Relaxed structures from a DFT study of these cases:
- an N vacancy with added 2 H near the interface of Si2N2O on Si(001)
- an N vacancy near the interface of Si2N2O on Si(001)

They can include metastable forms and reference structures, such as a clean host or a free molecule. Learned potentials proposed many of the starting structures, and made any amorphous part.

A periodic cell (H10N49O25Si161, charge -1), relaxed in r2SCAN:
245
Lattice="11.5491 0 0 0 11.5491 0 -0.0578 0.2343 28.0609" pbc="T T T"
O 7.384 7.493 0.102
N 11.321 0.222 0.168
N 3.504 3.329 0.364
Si 9.493 3.906 0.71
Si 6.544 11.478 0.677
Si 1.373 0.33 0.896
Si 5.105 3.694 0.919
Si 5.917 7.625 0.865
Si 1.364 7.766 0.902
Si 9.698 0.093 0.983
Si 10.476 7.81 0.992
Si 2.075 4.021 1.137
Si 1.89 9.808 2.037
Si 5.812 1.807 2.107
Si 9.619 5.868 2.072
Si 5.963 9.641 2.098
Si 9.518 2.062 2.246
Si 5.593 5.707 2.183
Si 9.753 9.675 2.254
Si 1.661 2.089 2.411
Si 1.916 5.98 2.362
Si 7.644 5.815 3.446
Si 3.89 9.763 3.369
Si 3.798 1.922 3.481
Si 7.619 1.994 3.591
Si 11.465 5.781 3.595
Si 7.781 9.624 3.571
Si 0.086 9.755 3.617
Si 11.348 2.05 3.741
Si 3.824 5.934 3.679
Si 3.813 0.051 4.878
Si 3.819 3.889 4.863
Si 7.659 3.943 4.898
Si 7.67 7.71 4.908
Si 11.519 7.774 4.911
Si 3.85 7.904 4.902
Si 7.684 11.588 4.912
Si 11.495 0.084 5.012
Si 11.458 3.956 5.049
Si 5.726 3.95 6.247
Si 1.909 0.083 6.292
Si 5.737 0.071 6.251
Si 9.56 0.058 6.338
Si 1.912 3.908 6.267
Si 9.524 3.948 6.342
Si 1.909 7.798 6.263
Si 5.748 7.817 6.285
Si 9.589 7.762 6.291
Si 1.899 2.01 7.649
Si 5.734 2.019 7.604
Si 1.916 5.845 7.605
Si 5.706 5.864 7.624
Si 9.553 2.007 7.672
Si 9.563 5.86 7.686
Si 1.875 9.709 7.651
Si 5.735 9.733 7.656
Si 9.552 9.684 7.684
Si 3.822 2.039 8.992
Si 7.621 2.018 9.016
Si 11.504 2.017 8.996
Si -0.014 5.826 8.976
Si 3.797 5.844 9.007
Si 7.616 5.871 9.011
Si 3.803 9.728 9.016
Si 7.626 9.729 9.047
Si 11.506 9.702 9.018
Si 11.524 7.74 10.33
Si 3.792 7.774 10.338
Si 3.806 0.139 10.362
Si 7.619 0.118 10.403
Si 11.5 0.105 10.359
Si 3.784 3.932 10.404
Si 7.608 3.943 10.379
Si 11.511 3.927 10.387
Si 7.606 7.787 10.371
Si 9.58 7.755 11.645
Si 9.575 0.106 11.715
Si 1.881 0.18 11.719
Si 9.55 3.94 11.713
Si 5.679 7.747 11.727
Si 1.886 7.781 11.707
Si 5.689 0.127 11.777
Si 1.863 3.937 11.802
Si 5.697 3.928 11.778
Si 5.637 9.686 13.028
Si 9.605 9.673 12.978
Si 1.87 9.767 12.967
Si 9.571 2.026 13.091
Si 5.68 5.842 13.144
Si 1.884 5.895 13.132
Si 9.525 5.876 13.051
Si 1.849 2.032 13.23
Si 5.695 2.044 13.208
Si 7.631 9.553 14.22
Si -0.015 9.85 14.324
Si 11.44 6.027 14.383
Si 3.705 9.698 14.396
Si 7.691 1.964 14.5
Si 7.627 5.801 14.469
Si 3.783 2.031 14.643
Si 11.408 2.123 14.563
Si 3.789 5.853 14.573
Si 7.606 11.397 15.584
Si -0.02 7.994 15.7
Si 11.479 4.186 15.799
Si 3.612 7.835 15.845
Si 7.546 7.763 15.755
Si 11.343 11.668 15.836
Si 7.777 3.905 15.891
Si 3.779 11.534 15.865
Si 3.768 3.978 16.081
Si 9.535 8.225 16.89
Si 5.796 10.716 16.896
Si 5.573 8.179 17.075
Si 9.336 11.165 17.131
Si 1.74 11.445 17.093
Si 5.865 3.657 17.227
H 1.48 9.972 17.217
Si 9.694 4.435 17.303
Si 1.721 4.466 17.309
Si 1.698 7.701 17.305
O 9.262 1.031 18.001
N 1.598 6.038 18.038
N 9.097 9.626 18.003
N 6.076 2.191 18.266
H 10.031 3.355 18.252
O 1.397 3.358 18.481
Si 9.774 6.592 18.473
O 5.303 7.26 18.454
H 3.025 9.708 18.535
N 6.296 4.687 18.615
Si 6.137 0.495 18.739
N 1.883 0.627 18.652
N 8.278 7.195 19.108
Si 5.474 5.952 19.426
Si 8.841 1.466 19.492
Si 1.714 2.139 19.478
Si 6.637 3.263 19.505
Si 8.343 8.896 19.454
Si 1.938 9.224 19.452
N 4.872 11.2 19.627
Si 3.281 0.238 19.726
Si 1.121 6.438 19.678
N 11.033 6.974 19.663
O 0.312 9.518 19.749
N 7.49 0.485 19.882
H 7.895 6.723 19.922
N 3.363 1.98 20
N 8.239 3.025 19.975
N 4.094 5.088 20
O 6.856 9.39 19.957
N 2.223 7.738 20.349
O 10.119 1.169 20.445
Si 10.979 8.441 20.608
N 2.546 10.519 20.643
Si 4.11 3.357 20.67
O 5.712 3.095 20.846
N 1.326 5.24 20.832
O 6.272 6.423 20.826
Si 5.521 9.991 20.757
N 9.37 8.915 20.854
N 0.82 2.431 20.998
Si 2.993 5.447 21.253
N 4.768 8.557 21.455
Si 7.481 0.333 21.598
Si 10.84 2.05 21.607
Si 8.43 3.264 21.69
O 10.044 3.481 21.803
Si 1.366 3.845 21.823
Si 3.112 8.079 21.83
N 3.08 3.842 21.901
N 6.029 11.109 22.007
H 7.693 4.436 22.14
Si 5.953 7.423 22.095
O 0.035 8.258 22.129
Si 2.42 10.716 22.283
N 8.71 10.983 22.336
Si 8.764 9.299 22.413
N 8.032 1.769 22.498
N 3.076 6.531 22.553
N 7.27 8.418 22.679
O 3.594 11.673 22.796
O 1.071 11.362 22.873
N 2.628 9.207 23.013
Si 5.125 0.276 23.238
N 10.754 1.398 23.225
Si 9.135 0.71 23.408
N 5.176 1.99 23.398
H 6.055 2.489 23.395
N 0.822 4.224 23.465
N 5.413 6.378 23.481
H 6.959 8.693 23.613
Si 11.15 8.08 23.69
Si 0.82 1.046 23.89
O 7.97 6.056 23.878
N 10.57 6.498 23.901
N 9.782 9.132 23.877
N 2.208 2.091 23.973
Si 3.802 5.941 24.009
Si 3.884 2.574 24.301
Si 11.342 5.099 24.421
N 3.515 4.281 24.465
Si 6.551 5.943 24.621
Si 1.906 3.642 24.681
Si 2.23 9.342 24.654
Si 9.249 5.958 24.811
N 0.899 8.207 24.839
N 5.427 11.32 24.838
N 8.53 11.554 24.903
N 9.892 4.361 25.015
H 1.823 10.678 24.975
H 5.24 10.375 25.146
O 6.563 4.437 25.217
Si 9.228 10.021 25.248
N 3.227 6.754 25.431
O 0.572 0.7 25.462
O 6.464 7.067 25.805
O 3.487 9.273 25.756
N 0.666 5.539 25.888
Si 1.523 6.978 25.874
N 4.128 2.048 25.98
Si 5.417 0.946 26.078
O 8.092 9.171 26.067
N 6.861 1.932 26.155
O 8.965 6.694 26.237
N 9.791 1.734 26.324
N 1.634 3.23 26.349
O 10.415 10.477 26.279
Si 8.259 0.963 26.363
Si 9.766 3.432 26.436
Si 10.975 0.467 26.54
Si 6.877 3.601 26.595
Si 7.731 7.694 26.602
Si 3.567 7.919 26.661
Si 2.945 2.422 27.151
Si 0.797 4.419 27.257
N 8.371 3.88 27.356
N 1.996 7.668 27.396
O 5.442 11.639 27.475
O 5.784 4.221 27.575
H 10.016 8.205 27.644
N 10.788 3.974 27.696
O 4.73 7.999 27.745
O 2.408 1.006 27.803
N 8.142 0.272 28.004

A periodic cell (H10N49O25Si161, charge +1), relaxed in r2SCAN:
245
Lattice="11.5491 0 0 0 11.5491 0 -0.0578 0.2343 28.0609" pbc="T T T"
O 7.373 7.49 0.097
N 11.326 0.238 0.168
N 3.505 3.352 0.369
Si 9.494 3.909 0.717
Si 6.54 11.489 0.672
Si 1.383 0.345 0.892
Si 5.11 3.709 0.923
Si 5.907 7.634 0.862
Si 1.372 7.78 0.908
Si 9.702 0.097 0.986
Si 10.484 7.805 0.987
Si 2.077 4.032 1.156
Si 1.898 9.816 2.04
Si 5.814 1.812 2.104
Si 9.626 5.867 2.076
Si 5.965 9.645 2.096
Si 5.595 5.714 2.185
Si 9.757 9.669 2.247
Si 9.523 2.06 2.251
Si 1.669 2.09 2.419
Si 1.925 5.991 2.37
Si 7.649 5.806 3.447
Si 3.898 9.749 3.375
Si 3.807 1.911 3.484
Si 7.622 1.981 3.593
Si 11.473 5.771 3.599
Si 7.787 9.608 3.567
Si 0.09 9.742 3.616
Si 11.354 2.038 3.746
Si 3.831 5.923 3.689
Si 3.83 3.874 4.868
Si 7.667 3.928 4.899
Si 7.679 7.693 4.913
Si 11.527 7.758 4.918
Si 3.864 7.887 4.915
Si 3.823 11.583 4.879
Si 7.693 11.569 4.908
Si 11.503 0.067 5.012
Si 11.468 3.943 5.053
Si 5.749 11.589 6.249
Si 1.919 0.055 6.29
Si 1.923 3.882 6.271
Si 5.737 3.922 6.251
Si 9.532 3.924 6.346
Si 9.597 7.734 6.301
Si 1.919 7.769 6.271
Si 5.764 7.785 6.3
Si 9.569 11.579 6.336
Si 1.912 1.978 7.646
Si 5.748 1.985 7.6
Si 1.93 5.812 7.616
Si 5.727 5.824 7.643
Si 9.567 1.976 7.668
Si 9.573 5.828 7.703
Si 1.89 9.681 7.652
Si 5.751 9.705 7.661
Si 9.565 9.658 7.688
Si 3.836 1.995 8.987
Si 7.635 1.97 9.009
Si 11.52 1.974 8.992
Si 0.002 5.781 8.991
Si 3.813 5.797 9.019
Si 7.633 5.815 9.046
Si 3.818 9.691 9.018
Si 11.521 9.668 9.018
Si 7.641 9.694 9.054
Si -0.007 7.705 10.33
Si 3.813 7.735 10.338
Si 3.824 0.099 10.364
Si -0.017 3.868 10.396
Si 3.804 3.873 10.409
Si 7.637 3.859 10.406
Si 7.616 7.752 10.38
Si 7.638 11.631 10.411
Si 11.519 11.616 10.362
Si 9.597 7.704 11.64
Si 1.901 0.132 11.721
Si 9.588 3.829 11.745
Si 1.909 7.733 11.704
Si 5.687 7.718 11.743
Si 9.597 11.61 11.72
Si 5.712 3.847 11.792
Si 1.885 3.856 11.81
Si 5.705 11.642 11.782
Si 9.523 5.799 13.01
Si 9.607 9.626 12.965
Si 1.896 9.719 12.966
Si 5.646 9.67 13.047
Si 1.906 5.829 13.104
Si 5.719 5.781 13.114
Si 9.641 1.918 13.176
Si 1.881 1.953 13.265
Si 5.709 1.973 13.257
Si 7.646 9.533 14.222
Si 11.438 5.873 14.315
Si 0 9.764 14.294
Si 3.706 9.704 14.427
Si 7.721 1.915 14.527
Si 7.652 5.749 14.455
Si 3.828 5.76 14.514
Si 11.506 1.941 14.689
Si 3.782 1.952 14.715
Si 11.433 7.864 15.572
Si 7.664 11.361 15.614
Si 7.564 7.721 15.72
Si 3.746 7.764 15.739
Si 11.502 4.087 15.8
Si 7.813 3.871 15.89
Si 11.475 11.397 15.998
Si 3.794 11.466 16.035
Si 3.8 3.942 16.085
Si 1.737 7.457 16.919
Si 9.521 8.169 16.888
Si 5.862 10.683 16.935
Si 5.633 8.168 17.065
Si 5.9 3.664 17.217
Si 9.381 11.095 17.178
Si 9.727 4.388 17.312
Si 1.752 4.472 17.265
Si 1.832 11.119 17.474
H 1.558 8.545 17.918
O 9.344 0.971 18.042
N 1.637 6.066 17.979
N 9.104 9.554 18.028
N 6.11 2.196 18.258
H 10.058 3.313 18.27
O 5.337 7.28 18.446
O 1.38 3.474 18.504
Si 9.774 6.557 18.462
N 6.331 4.697 18.608
Si 6.18 0.515 18.747
N 1.555 0.745 18.882
N 8.284 7.137 19.134
H 0.807 0.25 19.381
Si 5.538 5.984 19.415
Si 8.889 1.477 19.505
Si 6.672 3.272 19.492
Si 8.326 8.845 19.471
Si 1.744 9.519 19.503
Si 1.662 2.341 19.572
Si 1.149 6.541 19.614
N 11.06 7.049 19.599
N 4.868 11.278 19.664
Si 3.333 0.387 19.848
O 0.14 9.646 19.842
N 7.526 0.503 19.891
N 3.349 2.104 19.891
O 6.848 9.412 19.923
N 8.264 3.035 19.98
N 4.129 5.148 19.962
H 7.966 6.671 19.979
N 2.183 7.952 20.202
O 10.182 1.238 20.467
Si 4.143 3.454 20.632
Si 10.911 8.432 20.65
N 2.513 10.637 20.617
O 5.718 3.112 20.819
N 1.369 5.36 20.787
O 6.279 6.471 20.834
Si 5.559 10.027 20.769
N 9.299 8.848 20.903
N 0.806 2.575 21.058
Si 3.037 5.505 21.216
N 4.765 8.614 21.416
Si 7.519 0.361 21.607
Si 10.828 2.143 21.666
Si 8.412 3.297 21.702
Si 3.105 8.17 21.747
O 10.017 3.56 21.837
N 3.087 3.906 21.856
Si 1.366 3.992 21.851
N 6.059 11.149 22.008
H 7.634 4.453 22.119
Si 5.937 7.466 22.103
O 0.031 8.256 22.132
Si 2.42 10.793 22.293
N 8.755 11.01 22.328
N 8.051 1.794 22.504
N 3.091 6.625 22.474
Si 8.736 9.323 22.452
O 3.626 0.23 22.635
N 7.217 8.491 22.706
O 1.078 11.461 22.842
N 2.626 9.273 22.965
Si 5.133 0.351 23.211
N 10.758 1.464 23.258
Si 9.147 0.736 23.431
N 5.179 2.061 23.375
H 6.068 2.54 23.452
N 0.844 4.332 23.475
N 5.398 6.419 23.464
H 6.867 8.799 23.616
Si 11.134 8.103 23.704
O 7.952 6.072 23.849
Si 0.829 1.113 23.913
N 10.55 6.53 23.911
N 9.769 9.152 23.887
N 2.215 2.157 23.962
Si 3.787 6.014 23.977
Si 3.897 2.638 24.309
N 3.518 4.348 24.428
Si 11.335 5.151 24.458
Si 6.537 5.974 24.612
Si 2.234 9.369 24.628
Si 1.918 3.708 24.688
Si 9.221 5.969 24.8
N 0.903 8.246 24.819
N 5.363 11.375 24.806
H 1.846 10.722 24.905
N 8.515 11.569 24.902
N 9.891 4.382 25.011
H 5.205 10.422 25.107
O 6.555 4.47 25.214
Si 9.223 10.042 25.267
N 3.208 6.813 25.394
O 0.594 0.727 25.47
O 3.487 9.313 25.727
O 6.448 7.114 25.777
N 0.652 5.59 25.915
Si 1.515 7.023 25.88
N 4.134 2.105 25.975
Si 5.41 0.983 26.075
N 6.861 1.956 26.135
O 8.093 9.192 26.082
O 8.932 6.699 26.224
N 9.795 1.748 26.304
N 1.644 3.286 26.342
O 10.428 10.504 26.265
Si 8.258 0.986 26.37
Si 9.766 3.447 26.436
Si 10.984 0.491 26.545
Si 6.876 3.625 26.593
Si 7.715 7.712 26.601
Si 3.568 7.963 26.648
Si 2.946 2.46 27.155
Si 0.794 4.451 27.278
N 8.372 3.889 27.353
N 2.004 7.712 27.387
O 5.447 11.655 27.453
O 5.781 4.236 27.572
H 10.027 8.185 27.635
N 10.789 3.98 27.695
O 4.735 8.026 27.723
O 2.402 1.038 27.785
N 8.143 0.292 28

A periodic cell (H10N49O25Si161, charge +1), relaxed in r2SCAN:
245
Lattice="11.5491 0 0 0 11.5491 0 -0.0578 0.2343 28.0609" pbc="T T T"
O 7.37 7.472 0.11
N 11.328 0.225 0.168
N 3.504 3.331 0.365
Si 9.488 3.902 0.719
Si 6.542 11.472 0.672
Si 1.38 0.328 0.901
Si 5.108 3.698 0.917
Si 5.904 7.631 0.872
Si 1.362 7.773 0.913
Si 9.703 0.096 0.988
Si 10.475 7.812 0.992
Si 2.079 4.022 1.149
Si 1.897 9.812 2.044
Si 5.815 1.809 2.099
Si 9.62 5.871 2.071
Si 5.966 9.645 2.103
Si 5.588 5.71 2.182
Si 9.524 2.062 2.252
Si 9.758 9.678 2.255
Si 1.668 2.087 2.416
Si 1.921 5.985 2.365
Si 7.645 5.824 3.441
Si 3.899 9.771 3.374
Si 3.808 1.927 3.481
Si 7.621 1.997 3.588
Si 11.469 5.785 3.593
Si 7.788 9.631 3.572
Si 0.092 9.761 3.618
Si 11.355 2.055 3.744
Si 3.828 5.939 3.684
Si 7.696 0.046 4.911
Si 3.828 0.06 4.882
Si 3.831 3.894 4.864
Si 7.668 3.95 4.891
Si 7.681 7.716 4.906
Si 11.531 7.779 4.908
Si 3.863 7.912 4.903
Si 11.508 0.09 5.013
Si 11.47 3.963 5.048
Si 5.741 3.96 6.245
Si 1.923 0.093 6.291
Si 5.755 0.083 6.255
Si 9.574 0.068 6.335
Si 1.925 3.916 6.265
Si 9.535 3.958 6.335
Si 1.922 7.807 6.259
Si 5.763 7.827 6.285
Si 9.603 7.772 6.285
Si 1.918 2.02 7.646
Si 5.759 2.034 7.606
Si 1.935 5.855 7.6
Si 5.728 5.875 7.622
Si 1.894 9.718 7.646
Si 9.573 2.019 7.665
Si 9.583 5.872 7.678
Si 5.756 9.743 7.655
Si 9.571 9.694 7.679
Si 7.651 2.037 9.017
Si 11.524 2.031 8.99
Si 3.843 2.054 8.986
Si 0.007 5.838 8.969
Si 3.817 5.855 8.999
Si 7.643 5.888 9.005
Si 3.823 9.741 9.01
Si 7.651 9.744 9.045
Si 11.525 9.715 9.012
Si -0.001 7.753 10.322
Si 3.819 7.787 10.328
Si 7.651 0.135 10.399
Si 11.524 0.12 10.351
Si 3.832 0.153 10.352
Si -0.012 3.941 10.38
Si 3.812 3.946 10.397
Si 7.653 3.967 10.378
Si 7.636 7.801 10.368
Si 9.612 7.772 11.644
Si 9.607 0.129 11.714
Si 1.907 0.202 11.705
Si 9.594 3.964 11.727
Si 1.913 7.798 11.693
Si 5.705 7.766 11.716
Si 5.718 0.15 11.763
Si 1.888 3.949 11.792
Si 5.735 3.944 11.758
Si 1.902 9.786 12.947
Si 5.673 9.709 13.009
Si 9.632 9.691 12.971
Si 9.609 2.045 13.099
Si 1.918 5.913 13.116
Si 5.735 5.856 13.121
Si 9.567 5.908 13.071
Si 1.881 2.048 13.223
Si 5.741 2.069 13.188
Si 7.658 9.569 14.211
Si 0.023 9.905 14.304
Si 11.501 6.046 14.407
Si 3.737 9.76 14.371
Si 7.723 1.973 14.497
Si 3.833 5.83 14.53
Si 7.662 5.803 14.476
Si 3.83 2.073 14.609
Si 11.45 2.138 14.571
Si 7.642 11.405 15.582
Si 7.584 7.775 15.739
Si 11.506 8.076 15.706
Si 11.513 4.202 15.819
Si 3.769 7.848 15.753
Si 3.845 11.599 15.841
Si 7.793 3.902 15.893
Si 11.363 11.68 15.852
Si 3.809 3.998 16.08
Si 9.537 8.244 16.922
Si 5.83 10.734 16.892
Si 1.817 7.542 17.056
Si 5.644 8.191 17.098
Si 1.807 11.555 17.054
Si 5.888 3.668 17.24
Si 9.346 11.167 17.155
Si 9.706 4.419 17.299
Si 1.77 4.485 17.31
H 1.743 10.096 17.255
O 9.27 1.04 18.006
N 9.095 9.625 18.041
N 1.655 6.113 18.052
H 1.954 8.746 18.239
N 6.081 2.197 18.28
H 10.059 3.364 18.271
Si 9.749 6.563 18.446
O 1.427 3.435 18.518
O 5.296 7.263 18.456
N 1.899 0.693 18.638
N 6.302 4.695 18.634
Si 6.151 0.499 18.741
N 8.255 7.172 19.074
Si 5.488 5.964 19.445
Si 8.847 1.466 19.5
Si 1.719 2.191 19.494
Si 6.65 3.268 19.518
Si 8.302 8.867 19.465
N 4.847 11.186 19.608
Si 3.303 0.318 19.689
Si 1.091 6.421 19.717
N 11.009 6.945 19.657
Si 1.685 9.285 19.768
N 7.498 0.475 19.881
H 7.882 6.694 19.891
O 6.815 9.378 19.926
O 0.1 9.516 19.858
N 3.377 2.021 20.001
N 8.248 3.022 19.984
N 4.103 5.113 20.033
O 10.13 1.16 20.443
N 2.127 7.778 20.405
N 2.513 10.542 20.552
Si 4.133 3.377 20.7
Si 10.836 8.33 20.693
N 1.335 5.232 20.846
O 6.287 6.449 20.838
Si 5.517 9.986 20.76
O 5.728 3.108 20.862
N 9.246 8.795 20.919
N 0.822 2.437 21.001
Si 2.999 5.428 21.292
N 4.742 8.55 21.447
Si 7.499 0.32 21.599
Si 10.838 2.04 21.615
Si 8.435 3.256 21.707
O 10.05 3.473 21.807
Si 1.363 3.833 21.859
N 3.08 3.834 21.92
Si 3.114 8.064 21.867
N 6.037 11.108 21.991
Si 5.934 7.417 22.125
H 7.698 4.426 22.157
O -0.016 8.208 22.158
Si 2.423 10.738 22.251
N 8.725 10.962 22.332
N 8.042 1.752 22.498
Si 8.705 9.281 22.478
N 3.055 6.529 22.575
O 3.619 11.711 22.614
N 7.193 8.454 22.739
O 1.083 11.398 22.809
N 2.606 9.236 22.984
Si 5.118 0.302 23.202
N 10.755 1.383 23.226
Si 9.136 0.692 23.422
N 5.163 2.011 23.378
H 6.053 2.489 23.444
N 0.814 4.215 23.48
N 5.394 6.361 23.483
H 6.829 8.776 23.638
Si 11.116 8.06 23.736
Si 0.821 1.044 23.891
O 7.96 6.053 23.87
N 10.554 6.48 23.923
N 9.752 9.111 23.908
N 2.211 2.083 23.972
Si 3.794 5.935 24.042
Si 3.884 2.578 24.32
Si 11.331 5.086 24.445
N 3.501 4.279 24.477
Si 6.545 5.936 24.625
Si 2.209 9.348 24.647
Si 1.896 3.631 24.705
Si 9.227 5.934 24.823
N 0.898 8.202 24.835
N 5.357 11.331 24.8
H 1.812 10.695 24.925
N 8.511 11.538 24.906
N 9.881 4.343 25.02
H 5.208 10.378 25.103
O 6.562 4.427 25.21
Si 9.209 10.012 25.282
N 3.223 6.762 25.441
O 0.57 0.674 25.45
O 3.468 9.28 25.732
O 6.447 7.066 25.799
N 0.672 5.528 25.895
Si 1.521 6.974 25.891
N 4.129 2.051 25.986
Si 5.409 0.937 26.072
N 6.855 1.921 26.137
O 8.073 9.163 26.091
O 8.941 6.676 26.242
N 9.793 1.72 26.307
O 10.411 10.471 26.285
Si 8.256 0.959 26.37
N 1.623 3.212 26.36
Si 9.76 3.415 26.446
Si 10.977 0.46 26.545
Si 6.872 3.591 26.595
Si 7.713 7.681 26.614
Si 3.559 7.939 26.667
Si 2.947 2.418 27.166
Si 0.792 4.407 27.275
N 8.364 3.858 27.361
N 1.991 7.685 27.397
O 5.457 11.61 27.451
O 5.776 4.22 27.563
H 10.018 8.201 27.641
N 10.782 3.965 27.699
O 4.73 8.034 27.737
O 2.418 0.996 27.805
N 8.145 0.276 28.006

A periodic cell (H10N49O25Si161, net moment 1 μB), relaxed in r2SCAN:
245
Lattice="11.5491 0 0 0 11.5491 0 -0.0578 0.2343 28.0609" pbc="T T T"
O 7.377 7.481 0.104
N 11.321 0.223 0.179
N 3.505 3.32 0.367
Si 9.495 3.911 0.721
Si 6.545 11.479 0.692
Si 1.376 0.323 0.904
Si 5.105 3.692 0.924
Si 5.913 7.619 0.874
Si 1.36 7.758 0.911
Si 9.698 0.093 0.993
Si 10.475 7.807 0.993
Si 2.079 4.014 1.144
Si 1.894 9.8 2.037
Si 5.819 1.808 2.113
Si 9.62 5.869 2.079
Si 5.964 9.636 2.102
Si 5.592 5.702 2.189
Si 9.522 2.063 2.251
Si 9.753 9.671 2.255
Si 1.666 2.082 2.415
Si 1.918 5.973 2.366
Si 7.645 5.812 3.449
Si 3.893 9.757 3.369
Si 3.803 1.919 3.483
Si 7.624 1.994 3.596
Si 11.468 5.775 3.597
Si 7.783 9.619 3.572
Si 0.089 9.748 3.614
Si 11.353 2.045 3.743
Si 3.825 5.93 3.684
Si 3.818 0.045 4.876
Si 3.824 3.884 4.864
Si 7.665 3.941 4.9
Si 7.674 7.706 4.909
Si 11.525 7.768 4.91
Si 3.854 7.901 4.902
Si 7.69 11.583 4.909
Si 11.502 0.076 5.007
Si 11.464 3.95 5.049
Si 5.743 0.065 6.245
Si 5.731 3.945 6.244
Si 1.915 0.076 6.287
Si 1.917 3.902 6.265
Si 9.53 3.942 6.339
Si 1.914 7.793 6.26
Si 5.753 7.813 6.282
Si 9.595 7.756 6.286
Si 9.568 11.598 6.33
Si 1.906 2.002 7.642
Si 5.742 2.012 7.596
Si 1.923 5.839 7.6
Si 5.713 5.86 7.619
Si 1.882 9.703 7.646
Si 9.563 1.998 7.66
Si 9.572 5.855 7.679
Si 5.742 9.729 7.651
Si 9.561 9.678 7.677
Si 3.83 2.032 8.982
Si 7.633 2.006 8.999
Si 11.512 2.009 8.985
Si -0.005 5.82 8.968
Si 3.804 5.837 8.999
Si 7.626 5.866 9
Si 3.811 9.723 9.009
Si 7.636 9.724 9.038
Si 11.513 9.697 9.011
Si 11.509 0.1 10.349
Si -0.016 7.734 10.32
Si 3.803 7.769 10.327
Si 3.815 0.134 10.353
Si 7.632 0.112 10.392
Si 3.794 3.924 10.392
Si 7.624 3.931 10.354
Si 11.52 3.918 10.373
Si 7.618 7.781 10.359
Si 9.591 7.75 11.635
Si 9.586 0.104 11.706
Si 1.89 0.179 11.707
Si 5.718 3.908 11.749
Si 9.558 3.93 11.694
Si 5.691 7.739 11.711
Si 1.896 7.776 11.693
Si 5.702 0.123 11.762
Si 1.871 3.927 11.786
Si 1.88 9.763 12.95
Si 9.53 5.865 13.031
Si 5.655 9.681 13.007
Si 9.616 9.669 12.966
Si 9.579 2.025 13.08
Si 5.716 5.818 13.105
Si 1.897 5.887 13.111
Si 1.858 2.028 13.22
Si 5.711 2.038 13.194
Si 7.643 9.551 14.206
Si 0 9.875 14.309
Si 11.448 6.012 14.358
Si 3.72 9.709 14.367
Si 7.702 1.959 14.492
Si 3.825 5.803 14.514
Si 7.643 5.787 14.458
Si 3.797 2.028 14.624
Si 11.415 2.131 14.551
Si 7.618 11.391 15.576
Si 3.719 7.795 15.747
Si 7.563 7.756 15.734
Si 11.484 8.001 15.653
Si 11.34 0.137 15.833
Si 11.487 4.191 15.796
Si 7.786 3.896 15.887
Si 3.798 11.537 15.851
Si 3.785 3.97 16.068
Si 9.528 8.23 16.897
Si 5.808 10.711 16.885
Si 1.763 7.524 17.024
Si 5.609 8.174 17.071
H 1.524 9.988 17.081
Si 9.336 11.164 17.136
Si 1.751 11.467 17.062
Si 5.873 3.655 17.224
Si 9.7 4.429 17.3
Si 1.74 4.457 17.297
O 9.26 1.03 18.003
N 1.632 6.057 18.032
N 9.096 9.623 18.017
N 6.075 2.187 18.265
H 10.045 3.36 18.259
O 5.304 7.262 18.446
O 1.4 3.355 18.467
Si 9.769 6.587 18.458
H 2.575 9.547 18.501
N 6.294 4.685 18.617
Si 6.144 0.488 18.729
N 1.895 0.605 18.656
N 8.275 7.186 19.101
Si 5.485 5.96 19.427
Si 8.839 1.463 19.494
Si 1.703 2.141 19.473
Si 6.637 3.259 19.504
Si 8.326 8.886 19.462
N 11.04 7.003 19.637
N 4.857 11.181 19.606
Si 3.308 0.296 19.728
Si 1.124 6.472 19.679
Si 1.849 9.404 19.756
O 0.229 9.562 19.829
N 7.487 0.479 19.881
H 7.902 6.71 19.918
N 3.363 2.011 19.982
N 8.237 3.022 19.973
N 4.1 5.109 20.009
O 6.837 9.385 19.953
O 10.118 1.165 20.446
N 2.16 7.815 20.379
Si 4.115 3.379 20.67
Si 10.923 8.414 20.651
N 2.57 10.627 20.728
O 5.71 3.098 20.845
N 1.337 5.257 20.812
O 6.276 6.443 20.826
Si 5.517 9.992 20.765
N 9.319 8.875 20.885
N 0.813 2.441 20.986
Si 2.998 5.441 21.266
N 4.749 8.562 21.459
Si 7.479 0.336 21.598
Si 10.834 2.052 21.609
Si 8.427 3.266 21.69
O 10.041 3.485 21.795
Si 1.356 3.855 21.818
N 3.072 3.841 21.897
Si 3.106 8.077 21.861
N 6.013 11.127 22.001
H 7.689 4.439 22.135
Si 5.941 7.425 22.107
O 0.009 8.245 22.152
N 8.701 10.982 22.341
Si 8.735 9.298 22.445
Si 2.448 10.754 22.386
N 8.031 1.77 22.495
N 3.064 6.53 22.558
N 7.233 8.439 22.704
O 1.072 11.382 22.901
O 3.615 11.686 22.91
N 2.618 9.211 23.037
N 10.747 1.406 23.227
Si 5.165 0.296 23.276
Si 9.129 0.713 23.416
N 5.182 2.01 23.408
H 6.049 2.529 23.429
N 0.816 4.237 23.453
N 5.403 6.375 23.478
H 6.906 8.721 23.631
Si 11.128 8.076 23.719
Si 0.807 1.073 23.912
O 7.962 6.058 23.869
N 10.555 6.495 23.91
N 9.764 9.132 23.895
N 2.193 2.113 23.973
Si 3.799 5.943 24.02
Si 3.873 2.574 24.312
Si 11.329 5.095 24.419
N 3.51 4.287 24.467
Si 6.546 5.951 24.622
Si 1.896 3.664 24.692
Si 2.211 9.334 24.687
Si 9.233 5.951 24.815
N 0.884 8.198 24.855
N 5.489 11.329 24.862
N 8.531 11.564 24.911
N 9.882 4.357 25.015
H 1.792 10.671 24.989
O 6.562 4.449 25.225
H 5.295 10.383 25.164
Si 9.221 10.03 25.268
N 3.224 6.768 25.427
O 0.569 0.712 25.475
O 6.455 7.089 25.792
O 3.472 9.283 25.778
N 0.681 5.516 25.872
Si 1.521 6.966 25.881
N 4.121 2.038 25.98
Si 5.425 0.957 26.1
O 8.087 9.18 26.085
N 6.862 1.946 26.167
O 8.949 6.692 26.235
N 9.79 1.739 26.334
O 10.417 10.483 26.286
Si 8.258 0.973 26.377
N 1.634 3.223 26.354
Si 9.762 3.437 26.446
Si 10.972 0.473 26.556
Si 6.878 3.615 26.606
Si 7.722 7.699 26.606
Si 3.561 7.92 26.674
Si 2.943 2.413 27.159
Si 0.799 4.411 27.265
N 8.371 3.891 27.366
N 1.992 7.652 27.402
O 5.436 11.653 27.494
O 5.778 4.232 27.577
H 10.018 8.194 27.643
N 10.787 3.984 27.699
O 2.405 0.996 27.805
O 4.727 7.994 27.751
N 8.141 0.275 28.011
